Q: What does rev-vdW-DF2 give for AlGeSe (space group R-3m, No. 166)?
A: The bulk modulus K is 35 GPa.

Task: estimate the r2SCAN+rVV10 result for ordered PbHg2Se1.5S1.5 (space group P1, No. 1).
Answer: hole effective mass (harmonic mean over directions) 1.093 m_0